Relaxed structures from a DFT study of Cl on C's site at the C core of the basal 90° Shockley partial in SiC (P63mc)

They can include metastable forms and reference structures, such as a clean host or a free molecule. Learned potentials proposed many of the starting structures, and made any amorphous part.

The defect in the dipole's cell (C447ClSi448, net moment 1 μB), relaxed in r2SCAN:
896
Lattice="19.5304 -20.1947 -1.4829 17.7455 20.1947 1.5496 0 0 12.3107" pbc="T T T"
C 6.994 -2.965 -0.059
Si 5.296 -2.253 -0.06
C 19.096 -17.971 -0.013
Si 20.889 -17.346 -0.01
C 20.979 -15.451 0.005
C 15.689 -15.425 -0.001
Si 17.46 -14.805 0.004
Si 22.768 -14.824 0.012
C 17.5 -12.91 0.019
C 22.813 -12.918 0.03
Si 15.736 -12.283 0.019
Si 21.041 -12.287 0.027
Si 26.383 -12.307 0.049
C 10.429 -10.412 0.022
C 15.739 -10.4 0.032
C 21.054 -10.391 0.039
Si 13.965 -9.789 0.031
Si 19.276 -9.765 0.039
Si 24.62 -9.744 0.048
C 8.647 -7.944 0.007
C 13.949 -7.905 0.045
Si 10.415 -7.353 0.03
C 10.401 -5.494 0.047
C 31.814 -5.32 0.034
Si 6.929 -4.835 -0.023
Si 28.184 -4.565 0.038
C 33.737 -2.815 0.009
C 28.174 -2.595 0.013
Si 31.968 -2.147 -0.003
C 26.399 -10.393 0.051
C 19.257 -7.867 0.052
C 24.619 -7.829 0.057
C 29.974 -7.826 0.051
Si 15.71 -7.282 0.055
Si 21.031 -7.233 0.057
Si 26.404 -7.172 0.06
C 15.667 -5.395 0.077
C 20.978 -5.341 0.071
C 26.389 -5.254 0.07
Si 12.125 -4.856 0.091
Si 17.416 -4.74 0.075
Si 22.75 -4.691 0.078
C 12.074 -2.937 0.108
C 17.3 -2.841 0.092
C 22.629 -2.799 0.099
Si 10.283 -2.371 0.126
Si 15.519 -2.241 0.115
Si 20.812 -2.187 0.093
Si 26.226 -2.064 0.106
C 15.303 -0.343 0.132
C 20.582 -0.304 0.105
Si 18.792 0.323 0.099
Si 24.048 0.366 0.148
C 25.821 -0.222 0.229
C 9.753 -0.549 0.44
Si 13.585 0.354 0.393
C 8.214 -0.555 1.175
C 29.64 -0.191 1.376
Si 4.664 0.301 1.449
Si 18.237 -17.335 1.527
C 18.326 -15.442 1.541
Si 14.831 -14.781 1.54
Si 20.105 -14.813 1.546
Si 7.766 -7.343 1.542
C 7.777 -5.485 1.528
C 4.418 -2.88 1.484
C 31.003 -2.76 1.546
Si 7.859 -2.388 1.475
Si 2.692 -2.215 1.483
Si 34.666 -2.187 1.544
Si 29.213 -2.038 1.522
C 2.87 -0.318 1.467
C 34.877 -0.294 1.517
Si 36.672 0.331 1.528
Si 31.414 0.382 1.468
C 4.898 2.193 1.476
C 31.587 2.274 1.519
Si 6.73 2.795 1.488
Si 33.356 2.878 1.531
Si 28.166 3.014 1.535
C 6.799 4.695 1.517
C 28.179 4.869 1.549
Si 29.947 5.446 1.549
C 12.205 9.772 1.546
Si 10.428 10.441 1.541
Si 15.775 10.405 1.548
C 15.799 12.305 1.532
C 21.101 12.287 1.539
Si 17.583 12.931 1.532
Si 22.872 12.894 1.541
Si 12.242 12.975 1.53
C 17.643 14.822 1.516
C 22.907 14.771 1.524
Si 14.099 15.485 1.513
Si 19.432 15.452 1.514
C 19.548 17.349 1.492
Si 17.802 17.994 1.49
C 23.645 -15.463 1.553
C 14.857 -12.895 1.555
C 20.151 -12.913 1.562
C 25.483 -12.936 1.584
Si 13.09 -12.277 1.555
Si 18.383 -12.288 1.561
Si 23.708 -12.29 1.574
C 13.088 -10.406 1.566
C 18.392 -10.398 1.574
C 23.726 -10.386 1.583
Si 11.312 -9.808 1.563
Si 16.618 -9.775 1.575
Si 21.945 -9.754 1.581
Si 27.291 -9.741 1.593
C 11.302 -7.94 1.569
C 16.598 -7.884 1.59
C 21.933 -7.851 1.593
C 27.298 -7.816 1.596
Si 13.058 -7.312 1.586
Si 18.363 -7.251 1.593
Si 23.713 -7.207 1.598
Si 29.082 -7.165 1.589
C 13.027 -5.431 1.608
C 18.309 -5.361 1.61
C 23.672 -5.31 1.612
C 29.096 -5.234 1.579
Si 9.535 -4.906 1.597
Si 14.764 -4.77 1.612
Si 20.071 -4.717 1.614
Si 30.927 -4.657 1.57
Si 25.454 -4.64 1.616
C 9.551 -3.072 1.649
C 14.662 -2.87 1.632
C 19.95 -2.824 1.63
C 25.356 -2.745 1.643
Si 18.154 -2.208 1.633
Si 23.5 -2.152 1.64
C 17.949 -0.32 1.642
Si 21.431 0.339 1.646
C 10.486 2.102 1.628
C 15.941 2.197 1.618
C 21.252 2.231 1.62
C 26.43 2.389 1.619
Si 12.276 2.777 1.634
Si 17.713 2.841 1.614
Si 22.996 2.876 1.621
C 12.229 4.668 1.587
C 17.614 4.726 1.593
C 22.922 4.763 1.597
Si 8.607 5.298 1.565
Si 14.014 5.331 1.59
Si 19.384 5.368 1.592
Si 24.669 5.43 1.588
C 8.63 7.225 1.554
C 13.988 7.234 1.57
C 19.339 7.259 1.575
C 24.644 7.304 1.575
C 29.954 7.32 1.564
Si 12.199 7.861 1.56
Si 17.559 7.88 1.57
Si 22.872 7.897 1.574
Si 28.179 7.919 1.565
C 17.55 9.769 1.554
C 22.858 9.772 1.561
Si 21.091 10.4 1.555
Si 26.397 10.384 1.565
Si 12.881 -2.279 1.657
C 12.565 -0.392 1.726
C 23.214 -0.278 1.676
Si 16.163 0.308 1.67
Si 10.64 0.211 1.835
Si 26.638 0.532 1.805
Si 7.457 0.212 2.801
C 5.589 -0.355 2.925
Si 28.819 0.541 2.884
C 7.002 -2.98 3.024
Si 5.32 -2.252 3.007
C 32.244 -0.264 3.018
Si 2.037 0.323 3.005
C 7.664 2.114 2.997
C 2.222 2.216 3.014
Si 4.03 2.836 3.015
C 16.893 17.36 3.034
C 19.093 -17.97 3.066
Si 20.886 -17.343 3.069
C 15.688 -15.425 3.076
C 20.976 -15.448 3.084
Si 17.459 -14.805 3.082
Si 22.766 -14.821 3.091
C 17.5 -12.91 3.097
C 22.811 -12.916 3.108
Si 15.736 -12.283 3.097
Si 21.039 -12.286 3.105
Si 26.385 -12.306 3.127
C 10.429 -10.414 3.1
C 15.738 -10.401 3.109
C 21.054 -10.391 3.117
C 26.4 -10.392 3.129
Si 13.965 -9.788 3.108
Si 19.276 -9.765 3.116
Si 24.62 -9.743 3.126
C 8.649 -7.946 3.085
C 13.948 -7.906 3.12
C 19.258 -7.867 3.129
C 24.62 -7.829 3.135
C 29.974 -7.824 3.129
Si 10.42 -7.356 3.111
Si 15.705 -7.271 3.128
Si 21.032 -7.233 3.134
Si 26.404 -7.171 3.138
C 10.414 -5.504 3.129
C 15.657 -5.383 3.143
C 20.979 -5.341 3.148
C 26.389 -5.254 3.147
C 31.814 -5.319 3.112
Si 6.93 -4.85 3.06
Si 12.14 -4.826 3.149
Si 17.407 -4.736 3.149
Si 28.185 -4.565 3.116
C 33.737 -2.815 3.088
C 28.174 -2.595 3.091
Si 31.968 -2.148 3.075
Si 34.032 0.346 3.052
C 34.203 2.238 3.069
C 29.008 2.398 3.058
Si 9.524 2.701 3.138
Si 30.763 2.938 3.063
C 9.518 4.631 3.114
C 14.935 4.707 3.13
C 20.278 4.74 3.134
C 25.546 4.832 3.128
C 30.812 4.816 3.084
Si 5.915 5.346 3.053
Si 11.31 5.3 3.121
Si 16.712 5.355 3.129
Si 22.037 5.384 3.132
Si 27.302 5.463 3.096
C 11.307 7.219 3.102
C 16.671 7.25 3.111
C 21.997 7.271 3.115
C 27.295 7.328 3.102
Si 9.526 7.871 3.091
Si 14.884 7.873 3.106
Si 20.223 7.886 3.112
Si 25.521 7.913 3.111
C 9.537 9.79 3.081
C 14.881 9.769 3.089
C 20.208 9.769 3.096
C 25.512 9.777 3.105
Si 13.104 10.416 3.084
Si 18.438 10.404 3.091
Si 23.739 10.39 3.099
C 13.126 12.325 3.071
C 18.457 12.298 3.074
C 23.74 12.264 3.084
Si 14.919 12.943 3.069
Si 20.232 12.919 3.075
C 14.976 14.837 3.054
C 20.285 14.806 3.058
Si 22.063 15.422 3.059
Si 16.776 15.464 3.053
Si 22.751 -4.691 3.155
C 12.086 -2.937 3.177
C 17.293 -2.84 3.164
C 22.632 -2.8 3.176
Si 10.315 -2.4 3.216
Si 15.503 -2.228 3.174
Si 20.815 -2.187 3.17
Si 26.226 -2.064 3.184
C 15.27 -0.338 3.188
C 20.59 -0.304 3.181
Si 18.804 0.324 3.175
Si 24.048 0.366 3.225
C 13.244 2.165 3.165
C 18.612 2.215 3.154
C 23.866 2.26 3.165
Si 15.023 2.82 3.157
Si 20.368 2.855 3.155
Si 25.575 2.964 3.156
C 25.821 -0.222 3.307
Si 13.433 0.275 3.25
C 9.898 -0.565 3.507
C 8.306 -0.55 4.215
Si 7.893 -2.384 4.54
C 2.92 -0.316 4.525
C 29.639 -0.191 4.454
Si 4.747 0.296 4.49
Si 31.413 0.382 4.546
C 4.926 2.189 4.539
Si 6.766 2.773 4.545
Si 18.236 -17.334 4.605
C 23.649 -15.466 4.624
C 18.325 -15.441 4.619
Si 14.83 -14.782 4.618
Si 20.104 -14.812 4.624
C 14.857 -12.897 4.633
C 20.15 -12.912 4.64
Si 13.091 -12.279 4.632
Si 18.383 -12.287 4.639
C 13.089 -10.409 4.643
Si 11.314 -9.81 4.641
C 11.306 -7.946 4.648
Si 7.768 -7.346 4.621
C 7.783 -5.489 4.609
Si 30.926 -4.657 4.648
C 4.434 -2.873 4.557
C 31.002 -2.76 4.624
Si 2.707 -2.213 4.556
Si 34.665 -2.186 4.623
Si 29.212 -2.038 4.6
C 34.874 -0.293 4.597
Si 36.667 0.332 4.608
C 31.586 2.274 4.597
Si 33.355 2.878 4.609
Si 28.166 3.013 4.613
C 6.812 4.683 4.585
C 28.178 4.869 4.626
Si 8.617 5.294 4.638
Si 29.947 5.446 4.627
C 8.633 7.224 4.63
C 13.991 7.238 4.647
C 29.954 7.319 4.641
Si 12.202 7.867 4.639
Si 17.561 7.881 4.648
Si 28.18 7.919 4.642
C 12.206 9.777 4.625
C 17.55 9.77 4.632
C 22.857 9.77 4.64
Si 10.429 10.443 4.619
Si 15.776 10.407 4.626
Si 21.09 10.398 4.634
Si 26.397 10.382 4.643
C 15.799 12.307 4.611
C 21.1 12.284 4.617
Si 17.583 12.931 4.611
Si 22.871 12.889 4.62
Si 12.242 12.976 4.608
C 17.642 14.822 4.595
C 22.906 14.764 4.603
Si 14.098 15.485 4.591
Si 19.43 15.451 4.595
C 19.545 17.346 4.576
Si 17.8 17.994 4.572
C 17.985 19.89 4.556
C 25.485 -12.94 4.658
Si 23.709 -12.291 4.65
C 18.392 -10.397 4.651
C 23.727 -10.386 4.661
Si 16.618 -9.774 4.65
Si 21.945 -9.755 4.659
Si 27.292 -9.741 4.67
C 16.597 -7.882 4.662
C 21.934 -7.851 4.671
C 27.299 -7.816 4.674
Si 13.059 -7.309 4.659
Si 18.362 -7.25 4.668
Si 23.713 -7.207 4.676
Si 29.081 -7.164 4.667
C 13.03 -5.431 4.676
C 18.308 -5.361 4.682
C 23.673 -5.31 4.69
C 29.095 -5.233 4.657
Si 9.545 -4.914 4.674
Si 14.765 -4.765 4.684
Si 20.07 -4.717 4.689
Si 25.454 -4.64 4.694
C 9.568 -3.082 4.731
C 14.669 -2.868 4.705
C 19.951 -2.824 4.704
C 25.356 -2.745 4.721
Si 12.883 -2.273 4.722
Si 18.154 -2.206 4.7
Si 23.5 -2.152 4.718
C 17.95 -0.319 4.704
Si 16.153 0.309 4.706
Si 21.433 0.339 4.724
C 10.511 2.09 4.709
C 15.95 2.2 4.692
C 21.251 2.231 4.698
C 26.429 2.389 4.697
Si 12.301 2.774 4.696
Si 17.714 2.842 4.689
Si 22.995 2.876 4.699
C 12.236 4.673 4.664
C 17.618 4.727 4.671
C 22.922 4.763 4.675
Si 14.02 5.335 4.664
Si 19.386 5.368 4.67
Si 24.669 5.43 4.666
C 19.341 7.26 4.653
C 24.644 7.303 4.652
Si 22.872 7.896 4.652
C 12.596 -0.388 4.782
C 23.214 -0.278 4.755
Si 10.708 0.191 4.945
Si 26.636 0.532 4.884
Si 7.508 0.212 5.885
C 5.626 -0.353 5.997
Si 28.818 0.541 5.963
C 19.097 -17.97 6.141
Si 20.891 -17.344 6.142
Si 6.94 -4.838 6.136
C 7.026 -2.962 6.1
Si 5.339 -2.246 6.082
C 32.242 -0.264 6.096
Si 2.06 0.322 6.067
Si 34.029 0.347 6.13
C 7.685 2.112 6.069
C 2.23 2.215 6.083
C 34.201 2.239 6.147
C 29.008 2.398 6.136
Si 4.042 2.831 6.08
Si 30.763 2.938 6.141
Si 5.92 5.339 6.122
C 13.127 12.325 6.15
Si 14.919 12.943 6.148
C 14.975 14.837 6.133
C 20.289 14.808 6.136
Si 22.069 15.426 6.136
Si 16.775 15.464 6.131
C 16.891 17.36 6.113
C 15.688 -15.425 6.154
C 20.979 -15.45 6.16
Si 17.459 -14.805 6.16
Si 22.769 -14.825 6.166
C 17.5 -12.91 6.175
C 22.813 -12.919 6.185
Si 15.737 -12.284 6.174
Si 21.041 -12.287 6.182
Si 26.384 -12.308 6.202
C 10.43 -10.414 6.178
C 15.74 -10.403 6.186
C 21.055 -10.391 6.195
C 26.399 -10.393 6.206
Si 13.967 -9.791 6.183
Si 19.276 -9.765 6.193
Si 24.621 -9.744 6.203
C 8.65 -7.946 6.165
C 13.951 -7.912 6.192
C 19.258 -7.867 6.205
C 24.619 -7.829 6.213
C 29.974 -7.825 6.207
Si 10.423 -7.36 6.188
Si 15.707 -7.274 6.201
Si 21.031 -7.233 6.211
Si 26.404 -7.172 6.216
C 10.421 -5.511 6.206
C 15.662 -5.387 6.215
C 20.978 -5.342 6.225
C 26.389 -5.254 6.225
C 31.814 -5.319 6.19
Si 12.147 -4.834 6.215
Si 17.412 -4.738 6.222
Si 22.75 -4.691 6.232
Si 28.184 -4.565 6.194
C 17.306 -2.843 6.236
C 33.735 -2.815 6.166
C 28.173 -2.595 6.169
Si 15.523 -2.23 6.232
Si 20.814 -2.188 6.245
Si 31.967 -2.147 6.153
C 15.323 -0.34 6.24
Si 13.514 0.278 6.231
Si 18.799 0.322 6.243
C 13.265 2.168 6.232
C 18.61 2.214 6.233
C 23.866 2.26 6.243
Si 9.548 2.697 6.209
Si 15.033 2.826 6.225
Si 20.367 2.854 6.233
Si 25.575 2.964 6.234
C 9.525 4.632 6.188
C 14.941 4.711 6.207
C 20.277 4.739 6.213
C 25.546 4.832 6.206
C 30.812 4.816 6.162
Si 11.314 5.303 6.194
Si 16.716 5.358 6.205
Si 22.036 5.383 6.211
Si 27.302 5.463 6.173
C 11.309 7.221 6.179
C 16.673 7.252 6.189
C 21.997 7.27 6.194
C 27.295 7.328 6.18
Si 9.527 7.872 6.167
Si 14.886 7.875 6.183
Si 20.223 7.886 6.19
Si 25.521 7.913 6.189
C 9.537 9.791 6.158
C 14.882 9.77 6.168
C 20.208 9.769 6.175
C 25.512 9.777 6.183
Si 13.104 10.417 6.163
Si 18.439 10.404 6.169
Si 23.739 10.389 6.177
C 18.458 12.298 6.153
C 23.741 12.263 6.163
Si 20.234 12.92 6.153
C 12.105 -2.948 6.25
C 22.631 -2.8 6.253
Si 10.338 -2.4 6.294
Si 26.226 -2.064 6.263
C 20.587 -0.305 6.258
Si 24.047 0.366 6.304
C 25.82 -0.222 6.386
C 9.96 -0.56 6.583
C 8.343 -0.536 7.325
C 29.638 -0.191 7.533
C 4.439 -2.869 7.627
Si 7.923 -2.365 7.625
Si 2.71 -2.211 7.628
C 2.921 -0.315 7.594
Si 4.748 0.297 7.556
Si 31.412 0.383 7.624
C 4.926 2.189 7.608
Si 6.762 2.772 7.611
C 19.551 17.349 7.648
Si 17.805 17.995 7.646
C 17.998 19.891 7.625
Si 18.238 -17.335 7.681
C 23.65 -15.469 7.701
C 18.326 -15.442 7.696
Si 14.831 -14.781 7.696
Si 20.106 -14.814 7.701
C 14.857 -12.896 7.71
C 20.151 -12.914 7.717
C 25.485 -12.941 7.735
Si 13.091 -12.278 7.71
Si 18.383 -12.288 7.716
Si 23.71 -12.292 7.727
C 13.09 -10.407 7.721
C 18.392 -10.398 7.729
C 23.727 -10.387 7.738
Si 11.313 -9.811 7.719
Si 16.618 -9.776 7.727
Si 21.945 -9.755 7.737
Si 27.292 -9.743 7.748
C 11.306 -7.946 7.728
C 16.598 -7.885 7.738
C 21.933 -7.851 7.749
Si 7.768 -7.338 7.699
Si 13.064 -7.322 7.73
Si 18.363 -7.252 7.745
Si 29.081 -7.165 7.745
C 7.785 -5.478 7.689
C 13.042 -5.452 7.74
C 29.095 -5.234 7.735
Si 9.551 -4.91 7.744
Si 30.926 -4.657 7.726
C 31.002 -2.76 7.702
Si 34.666 -2.186 7.699
Si 29.212 -2.038 7.678
C 34.878 -0.293 7.671
Si 36.673 0.332 7.679
C 31.586 2.275 7.675
Si 12.299 2.786 7.749
Si 33.355 2.878 7.687
Si 28.166 3.013 7.691
C 6.811 4.682 7.656
C 12.243 4.677 7.739
C 28.178 4.869 7.704
Si 8.615 5.299 7.705
Si 14.022 5.337 7.737
Si 19.385 5.368 7.748
Si 24.669 5.429 7.744
Si 29.947 5.446 7.705
C 8.632 7.226 7.703
C 13.992 7.238 7.723
C 19.34 7.259 7.732
C 24.644 7.303 7.73
C 29.954 7.319 7.719
Si 12.202 7.864 7.718
Si 17.56 7.882 7.726
Si 22.872 7.897 7.73
Si 28.18 7.918 7.72
C 12.206 9.774 7.704
C 17.551 9.77 7.711
C 22.858 9.77 7.718
Si 10.429 10.441 7.697
Si 15.776 10.406 7.706
Si 21.091 10.4 7.711
Si 26.398 10.382 7.722
C 15.8 12.306 7.69
C 21.103 12.287 7.695
Si 17.584 12.931 7.689
Si 22.874 12.894 7.697
Si 12.242 12.976 7.686
C 17.644 14.822 7.673
C 22.914 14.772 7.68
Si 14.098 15.485 7.669
Si 19.433 15.453 7.671
C 27.299 -7.817 7.752
Si 23.713 -7.207 7.754
C 18.31 -5.362 7.759
C 23.672 -5.31 7.768
Si 14.776 -4.779 7.754
Si 20.071 -4.718 7.766
Si 25.453 -4.64 7.772
C 9.588 -3.088 7.802
C 14.698 -2.882 7.772
C 19.953 -2.825 7.783
C 25.355 -2.746 7.799
Si 12.93 -2.293 7.77
Si 18.158 -2.211 7.775
Si 23.498 -2.152 7.796
C 12.723 -0.401 7.759
C 17.957 -0.323 7.786
C 23.21 -0.278 7.833
Si 16.178 0.307 7.764
Si 21.427 0.338 7.802
C 10.534 2.097 7.78
C 15.945 2.196 7.776
C 21.25 2.23 7.776
C 26.429 2.389 7.775
Si 17.716 2.841 7.769
Si 22.995 2.876 7.777
C 17.616 4.726 7.75
C 22.922 4.763 7.753
Si 10.873 0.196 7.974
Si 26.636 0.532 7.962
Si 7.481 0.223 9.007
Si 28.817 0.541 9.042
C 5.591 -0.349 9.071
Si 2.054 0.321 9.137
Si 13.636 0.362 9.088
C 7.662 2.126 9.14
C 19.098 -17.971 9.218
Si 20.891 -17.347 9.219
C 20.98 -15.452 9.237
C 15.689 -15.425 9.232
Si 17.46 -14.806 9.237
Si 22.77 -14.826 9.243
C 8.649 -7.945 9.242
Si 6.946 -4.815 9.215
C 7.031 -2.926 9.18
C 33.737 -2.815 9.242
C 28.173 -2.595 9.246
Si 5.331 -2.237 9.155
Si 31.968 -2.147 9.23
C 32.244 -0.264 9.172
Si 34.032 0.346 9.206
C 2.23 2.214 9.158
C 34.203 2.238 9.224
C 29.008 2.398 9.213
Si 4.042 2.827 9.154
Si 30.763 2.938 9.219
C 30.812 4.816 9.24
Si 5.921 5.337 9.197
Si 9.526 7.866 9.245
C 9.537 9.787 9.236
C 14.88 9.765 9.248
Si 13.103 10.415 9.241
Si 18.44 10.405 9.247
C 13.127 12.324 9.227
C 18.46 12.299 9.23
C 23.743 12.268 9.24
Si 14.919 12.943 9.225
Si 20.236 12.922 9.23
C 14.976 14.837 9.21
C 20.292 14.81 9.213
Si 22.072 15.431 9.211
Si 16.776 15.464 9.208
C 16.893 17.36 9.188
C 17.5 -12.91 9.252
C 22.814 -12.92 9.262
Si 15.737 -12.283 9.252
Si 21.041 -12.288 9.259
Si 26.384 -12.31 9.28
C 10.429 -10.413 9.257
C 15.739 -10.4 9.264
C 21.055 -10.392 9.272
C 26.399 -10.394 9.284
Si 13.966 -9.789 9.264
Si 19.276 -9.765 9.271
Si 24.62 -9.744 9.28
C 13.948 -7.905 9.277
C 19.257 -7.867 9.284
C 24.619 -7.829 9.29
C 29.974 -7.826 9.284
Si 10.419 -7.358 9.267
Si 15.71 -7.283 9.279
Si 21.031 -7.233 9.289
Si 26.404 -7.172 9.293
C 10.416 -5.506 9.287
C 15.669 -5.397 9.291
C 20.977 -5.341 9.304
C 26.388 -5.254 9.303
C 31.814 -5.32 9.267
Si 12.152 -4.879 9.265
Si 17.418 -4.742 9.3
Si 22.749 -4.691 9.311
Si 28.184 -4.565 9.272
C 12.136 -3.008 9.291
C 17.307 -2.844 9.317
C 22.629 -2.8 9.332
Si 10.384 -2.359 9.335
Si 15.528 -2.248 9.304
Si 20.812 -2.188 9.326
Si 26.225 -2.064 9.34
C 15.326 -0.348 9.334
C 20.581 -0.305 9.34
Si 18.793 0.322 9.331
C 13.251 2.154 9.312
C 18.61 2.213 9.313
C 23.866 2.26 9.321
Si 9.507 2.712 9.257
Si 15.04 2.837 9.314
Si 20.367 2.853 9.311
Si 25.575 2.964 9.312
C 9.512 4.638 9.253
C 14.933 4.709 9.286
C 20.277 4.739 9.291
C 25.546 4.832 9.284
Si 11.305 5.286 9.27
Si 16.714 5.357 9.286
Si 22.036 5.383 9.288
Si 27.302 5.463 9.251
C 11.308 7.21 9.258
C 16.669 7.25 9.268
C 21.997 7.271 9.272
C 27.295 7.328 9.258
Si 14.881 7.868 9.263
Si 20.223 7.887 9.268
Si 25.521 7.913 9.266
C 20.209 9.77 9.253
C 25.512 9.777 9.261
Si 23.74 10.392 9.255
Si 24.046 0.366 9.382
C 10.443 -0.586 9.485
C 25.818 -0.222 9.463
C 7.982 -0.408 10.644
C 29.64 -0.191 10.61
Si 4.71 0.293 10.639
C 4.43 -2.868 10.704
Si 7.871 -2.301 10.728
Si 2.701 -2.212 10.704
C 2.896 -0.317 10.671
C 34.878 -0.293 10.748
Si 31.414 0.382 10.701
C 4.915 2.184 10.691
Si 6.748 2.774 10.699
C 6.806 4.682 10.738
C 17.644 14.822 10.749
Si 14.098 15.485 10.746
Si 19.433 15.453 10.746
C 19.55 17.349 10.721
Si 17.805 17.995 10.721
C 17.996 19.89 10.698
Si 18.239 -17.336 10.759
C 23.648 -15.468 10.781
C 18.327 -15.443 10.774
Si 14.831 -14.781 10.773
Si 20.107 -14.814 10.779
C 14.857 -12.895 10.788
C 20.152 -12.914 10.795
C 25.484 -12.94 10.814
Si 13.091 -12.278 10.788
Si 18.384 -12.288 10.794
Si 23.709 -12.292 10.805
C 13.089 -10.407 10.8
C 18.392 -10.398 10.807
C 23.726 -10.387 10.816
Si 11.314 -9.809 10.798
Si 16.619 -9.776 10.807
Si 21.945 -9.755 10.814
Si 27.291 -9.743 10.825
C 11.306 -7.94 10.807
C 16.597 -7.884 10.82
C 21.933 -7.851 10.826
C 27.299 -7.818 10.829
Si 7.77 -7.333 10.774
Si 13.061 -7.314 10.82
Si 18.363 -7.252 10.825
Si 23.713 -7.207 10.831
Si 29.081 -7.165 10.822
C 7.787 -5.471 10.762
C 13.036 -5.419 10.841
C 18.308 -5.361 10.841
C 23.672 -5.31 10.845
C 29.095 -5.234 10.812
Si 9.54 -4.872 10.815
Si 14.807 -4.818 10.842
Si 20.07 -4.717 10.846
Si 30.926 -4.657 10.803
Si 25.453 -4.64 10.849
C 31.003 -2.76 10.779
Si 34.666 -2.186 10.776
Si 29.212 -2.038 10.755
Si 36.674 0.331 10.756
C 31.587 2.275 10.752
Si 12.215 2.679 10.848
Si 17.716 2.841 10.849
Si 33.356 2.878 10.764
Si 28.166 3.014 10.768
C 12.206 4.608 10.819
C 17.615 4.725 10.828
C 22.922 4.763 10.83
C 28.179 4.869 10.782
Si 8.61 5.292 10.786
Si 13.999 5.308 10.82
Si 19.385 5.368 10.826
Si 24.669 5.43 10.822
Si 29.947 5.446 10.782
C 8.63 7.221 10.783
C 13.98 7.219 10.802
C 19.339 7.259 10.809
C 24.644 7.304 10.808
C 29.954 7.32 10.797
Si 12.197 7.86 10.795
Si 17.56 7.881 10.804
Si 22.872 7.898 10.808
Si 28.179 7.919 10.798
C 12.205 9.771 10.781
C 17.55 9.77 10.788
C 22.859 9.772 10.795
Si 10.428 10.44 10.775
Si 15.776 10.405 10.782
Si 21.092 10.403 10.789
Si 26.397 10.383 10.799
C 15.8 12.306 10.767
C 21.105 12.291 10.773
Si 17.584 12.932 10.766
Si 22.877 12.901 10.774
Si 12.242 12.975 10.764
C 22.919 14.783 10.757
C 9.561 -3.018 10.854
C 14.732 -2.91 10.865
C 19.948 -2.823 10.863
Si 12.947 -2.679 10.857
C 25.355 -2.746 10.877
Si 18.151 -2.207 10.862
Si 23.498 -2.152 10.874
Cl 12.602 -0.419 10.944
C 17.934 -0.32 10.873
C 23.211 -0.278 10.911
Si 9.738 0.178 10.921
Si 16.145 0.319 10.883
Si 21.428 0.338 10.881
C 10.339 2.049 10.852
C 15.943 2.202 10.855
C 21.251 2.23 10.854
C 26.43 2.389 10.852
Si 22.995 2.876 10.855
Si 26.637 0.532 11.038
Si 28.819 0.541 12.118
C 5.45 -0.354 12.217
Si 7.219 0.24 12.159
Si 2.047 0.32 12.224
C 2.227 2.212 12.24
Si 4.035 2.829 12.24
C 32.245 -0.264 12.25
Si 34.033 0.346 12.284
C 7.598 2.126 12.268
C 34.204 2.238 12.302
C 29.008 2.398 12.291
Si 30.764 2.938 12.296
C 30.812 4.817 12.318
Si 5.918 5.34 12.28
Si 27.302 5.463 12.329
C 11.305 7.206 12.332
C 16.668 7.249 12.344
C 21.997 7.271 12.349
C 27.295 7.329 12.336
Si 9.524 7.865 12.323
Si 14.88 7.866 12.338
Si 20.223 7.886 12.345
Si 25.521 7.913 12.344
C 9.537 9.786 12.314
C 14.88 9.764 12.322
C 20.209 9.77 12.329
C 25.512 9.778 12.338
Si 13.103 10.414 12.317
Si 18.439 10.405 12.324
Si 23.74 10.393 12.332
C 13.127 12.324 12.304
C 18.459 12.299 12.307
C 23.744 12.271 12.317
Si 14.919 12.943 12.302
Si 20.235 12.922 12.307
C 14.976 14.837 12.287
C 20.289 14.81 12.29
Si 22.068 15.431 12.288
Si 16.776 15.464 12.285
C 16.893 17.36 12.265
C 13.238 2.151 12.407
C 18.61 2.214 12.39
C 23.867 2.26 12.398
Si 9.468 2.707 12.376
Si 15.03 2.832 12.385
Si 20.368 2.853 12.389
Si 25.575 2.964 12.389
C 9.499 4.632 12.351
C 14.929 4.706 12.364
C 20.277 4.739 12.368
C 25.546 4.832 12.362
Si 11.298 5.28 12.351
Si 16.711 5.355 12.361
Si 22.036 5.384 12.366
C 17.991 19.89 13.78
